Calculated properties

ωB97X-D3(BJ) run on gaseous RhF3 finished: μ = 2.52 D
r2SCAN meta-GGA run on zinc-blende ZnS(110), with one H2S for each top Zn, a third of them split into SH and H, recoil ejection of Zn(SH) from the surface, kick along the outward normal to the group Zn(SH) as a whole, which has 3 Zn-S bonds to the surface and whose Zn lies 2.71 Å below the highest atom, 1.22 nm² cell at 0 K (remark: not checked against measurements) finished: E_removal (neutral Zn(SH) to infinite separation, unrelaxed) = 5.17 eV
HISS run on Sb on Si's site near the interface of SiO2 on Si0.75Ge0.25(001) strained to Si, 1.7 Å into the amorphous SiO2 from interface 1, at a site bonded to 4 O, Fermi level at the VBM of Si0.75Ge0.25, against rhombohedral Sb and Si (remark: one site in one model; not checked against measurements) finished: ΔHf (q = -1) = 6.40 eV
r2SCAN+rVV10//rev-vdW-DF2 run on dissociation of adsorbed SiH3Cl into adsorbed SiH3 and Cl on F-covered, Si-terminated tetragonal WSi2(112) (16.9 F nm⁻²), slab area 1.24 × 10⁻¹⁴ cm² per cell (remark: the same calculation in rev-vdW-DF2 missed its lab check on clean surfaces' barriers; the surface itself rearranges; the layer has a lower arrangement that the search missed; the layer rearranges into a higher form than its reference, and a lower one may exist; may include a further rebuilding of the surface) finished: activation energy (Ea) relative to the adsorbed reactant state = 4.23 eV
r2SCAN+rVV10 run on vitreous LaAlO3, reaction Al-O + H2O → Al-OH + H-O of one molecule with one Al-O bond, at one 1.75 Å bond picked as typical, with the attacked Al bonded to 4 O, and the leaving O to 2 Al and 2 La at angles of 85°, 121° and 126° to the bond, with the molecule beside it, before it reacts (remark: a learned potential made the glass; other bonds change too) finished: distance of the departing oxygen atom from the attacked aluminum atom = 1.77 Å, distance between the attacked Al and the O of the molecule = 2.98 Å, interatomic distance between the reacting molecule's O and the migrating H = 1.00 Å, distance between the leaving-group oxygen and the transferring hydrogen = 1.50 Å
rev-vdW-DF2//r2SCAN+rVV10 run on 5-coordinate surface site on α-AlF3(01-12), ligand transfer F* + SiCl4 → Cl* + SiFCl3, which hands Cl to a top Al atom (originally bonded to 5 F), periodic surface cell, 1.92 nm² in area (remark: not checked against measurements; the ligand ends on another atom) finished: reaction energy from the deepest bound state found to the separated products = 0.94 eV
HSE06 hybrid DFT run on cassiterite (tin(IV) oxide), Sb_Sn–V_Sn complex, charge -2, spin 1/2, about C1 symmetry, nucleus: Sn with 6 O at 1.93 to 2.12 Å, 2.09 Å from the atom with the most spin (remark: not fully relaxed; the isotropic part lacks core polarization) finished: smallest-magnitude principal value of the ¹¹⁹Sn hyperfine tensor = 149 MHz, ¹¹⁹Sn hyperfine A-tensor eigenvalue with the second-largest absolute value = 150 MHz, largest-magnitude principal value of the ¹¹⁹Sn hyperfine tensor = 168 MHz
a collision-limit estimate on ωB97M-V//PBE0-D3(BJ) run on gas-phase reaction In(CF3)Cl2 → In(CF3)Cl + Cl (remark: not checked against measurements) finished: log10 of the upper limit to the high-pressure-limit rate constant (s⁻¹) at 200 °C = -23.6, log10 of the upper limit to the high-pressure-limit rate constant (s⁻¹) at 300 °C = -16.4, log10 of the upper limit to the high-pressure-limit rate constant (s⁻¹) at 400 °C = -11.4